Q: What does DFT (r2SCAN) give for HfSn2 (Cmcm) (+4.5% shear strain between [001] and [010])?
A: The density of states N(E) averaged over approximately E_F ± 0.2 eV is 0.345 states/eV per atom, the E_strained − E_unstrained is 7.407 meV atom⁻¹ and the σ_shear is 2.191 GPa.

Q: What does DFT (r2SCAN) give for BaTiP2 (R-3m) (fixed BaHfP2 cell)?
A: The density of states N(E) averaged over approximately E_F ± 0.2 eV is 0.213 states/eV per atom and the avg. Fermi velocity v_F is 4.355 10⁵ m/s.

Q: What does DFT-PBEsol give for Ta2Mo4C3 (C2/m) (-2.4% biaxial strain in the (001) plane, other dimensions held)?
A: The density of states N(E) averaged over approximately E_F ± 0.2 eV is 0.404 states/eV per atom, the E_strained − E_unstrained is 32.64 meV atom⁻¹ and the mean in-plane stress σ_∥ (positive = tensile) is -17.54 GPa.

Task: estimate the BEEF-vdW result for TaPt5 (P-62m) (fixed TaAu5 cell).
Answer: density of states N(E) averaged over approximately E_F ± 0.2 eV 0.978 states/eV per atom

Q: What does vdW-DF-cx give for ZrTa2WC4 (C2/m)?
A: The density of states N(E) averaged over approximately E_F ± 0.2 eV is 0.377 states/eV per atom.

Q: What does MS1 give for Mo3CAs (Cmcm) (+0.5% biaxial strain in the (001) plane)?
A: The density of states N(E) averaged over approximately E_F ± 0.2 eV is 0.728 states/eV per atom.

Q: What does DFT (r2SCAN) give for TiTa4Fe5 (P4/mmm) (+2.4% isotropic strain within the (001) plane) (remark: doubtful)?
A: The density of states N(E) averaged over approximately E_F ± 0.2 eV is 0.635 states/eV per atom, the spin polarization around the Fermi energy is 55.89 % and the highest spin moment of any atom is 1.520 μB.

Task: estimate the MS-B86bl result for CuMoF6 (R-3).
Answer: density of states N(E) averaged over approximately E_F ± 0.2 eV 0.679 states/eV per atom, spin polarization around the Fermi energy 100 % and highest spin moment of any atom 1.350 μB

Q: What does WC give for Pd6CdSb (P4/mmm) (fixed Pd6InSb cell)?
A: The density of states N(E) averaged over approximately E_F ± 0.2 eV is 0.670 states/eV per atom.

Q: What does DFT (r2SCAN) give for TaPd6Zn (P4/mmm)?
A: The density of states N(E) averaged over approximately E_F ± 0.2 eV is 0.359 states/eV per atom.

Q: What does DFT (LDA) give for Sr2Rh2Pd (Immm)?
A: The density of states N(E) averaged over approximately E_F ± 0.2 eV is 0.717 states/eV per atom.

Q: What does TPSS give for HfPd2Cu (P4/mmm)?
A: The density of states N(E) averaged over approximately E_F ± 0.2 eV is 0.315 states/eV per atom and the avg. Fermi velocity v_F is 6.210 10⁵ m/s.

Q: What does HSEsol give for PtCo2Ni2Al5 (R3m)?
A: The density of states N(E) averaged over approximately E_F ± 0.2 eV is 0.150 states/eV per atom.

Task: estimate the HSE06+D3(BJ) result for Sn2TiTe6 (C2/m).
Answer: density of states N(E) averaged over approximately E_F ± 0.2 eV 0.439 states/eV per atom

Q: What does MS-PBEl give for Cu2Au2In3Sn (Pmm2)?
A: The density of states N(E) averaged over approximately E_F ± 0.2 eV is 0.316 states/eV per atom.

Q: What does AM05 give for Li8Hg (I4/mmm) (remark: doubtful: the k-mesh, or the interpolation on it, may be too coarse)?
A: The density of states N(E) averaged over approximately E_F ± 0.2 eV is 0.402 states/eV per atom.

Q: What does TM give for Co3CuInBi (P3m1)?
A: The density of states N(E) averaged over approximately E_F ± 0.2 eV is 0.713 states/eV per atom, the spin polarization around the Fermi energy is -11.38 % and the highest spin moment of any atom is 0.812 μB.

Task: estimate the AM05 result for TaPdHg2 (P4/mmm).
Answer: density of states N(E) averaged over approximately E_F ± 0.2 eV 1.032 states/eV per atom and avg. Fermi velocity v_F 3.235 10⁵ m/s

Q: What does DFT (r2SCAN) give for IrPt8 (I4/mmm)?
A: The density of states N(E) averaged over approximately E_F ± 0.2 eV is 1.702 states/eV per atom.

Q: What does r2SCAN-L give for V2Se3 (R-3c) (remark: not the ground state; doubtful)?
A: The density of states N(E) averaged over approximately E_F ± 0.2 eV is 0.911 states/eV per atom.

Task: estimate the LDA (VWN) result for ScCu4Sn (F-43m).
Answer: density of states N(E) averaged over approximately E_F ± 0.2 eV 0.686 states/eV per atom

Q: What does DFT-PBEsol give for UPb (Pm-3m)?
A: The density of states N(E) averaged over approximately E_F ± 0.2 eV is 2.522 states/eV per atom, the avg. Fermi velocity v_F is 1.450 10⁵ m/s, the spin polarization around the Fermi energy is 71.96 % and the highest spin moment of any atom is 2.632 μB.

Q: What does HSE06+D3(BJ) give for CrRhTe (Cmcm) (at a pressure of 4 GPa)?
A: The density of states N(E) averaged over approximately E_F ± 0.2 eV is 0.282 states/eV per atom, the Hill-averaged shear modulus G_H is 76.81 GPa, the VRH Young's modulus is 188.4 GPa and the Poisson's ratio (Voigt–Reuss–Hill average) is 0.226.

Q: What does hybrid DFT (HSE06) give for Sr2PtCu (P63/mmc) (+3% biaxial strain in the (0001) plane, other dimensions held)?
A: The density of states N(E) averaged over approximately E_F ± 0.2 eV is 0.622 states/eV per atom, the E_strained − E_unstrained is 15.12 meV atom⁻¹ and the mean in-plane stress σ_∥ (positive = tensile) is 2.432 GPa.

Task: estimate the GFN1-xTB (tight binding) result for 1T-NbSe2 (P-3m1).
Answer: density of states N(E) averaged over approximately E_F ± 0.2 eV 1.206 states/eV per atom and avg. Fermi velocity v_F 2.069 10⁵ m/s

Task: estimate the optB88-vdW result for titanium diboride (TiB2) (R-3m).
Answer: density of states N(E) averaged over approximately E_F ± 0.2 eV 0.380 states/eV per atom

Q: What does DFT (LDA) give for Ti2SiSbTe2 (P-4m2)?
A: The density of states N(E) averaged over approximately E_F ± 0.2 eV is 0.411 states/eV per atom.

Task: estimate the DFT (LDA) result for TiFeAs (P-62m).
Answer: density of states N(E) averaged over approximately E_F ± 0.2 eV 0.844 states/eV per atom

Task: estimate the DFT-PBEsol result for RhAlCu2 (Pmm2) (-2% isotropic strain within the (001) plane).
Answer: density of states N(E) averaged over approximately E_F ± 0.2 eV 0.404 states/eV per atom, E_strained − E_unstrained 9.718 meV atom⁻¹ and mean in-plane stress σ_∥ (positive = tensile) -6.143 GPa

Task: estimate the DFT-PBEsol result for B4NPSb2 (R3m).
Answer: density of states N(E) averaged over approximately E_F ± 0.2 eV 0.082 states/eV per atom

Task: estimate the DFT-PBEsol result for Zr4Co2NiZn (R-3m).
Answer: density of states N(E) averaged over approximately E_F ± 0.2 eV 0.988 states/eV per atom, Hill-averaged shear modulus G_H 23.34 GPa, VRH Young's modulus 66.50 GPa, elastic stiffness c11 188.8 GPa, elastic stiffness c12 135.3 GPa and elastic stiffness c13 127.8 GPa

Task: estimate the DFT (r2SCAN) result for Ni4FeAl5 (P4/mmm).
Answer: density of states N(E) averaged over approximately E_F ± 0.2 eV 0.446 states/eV per atom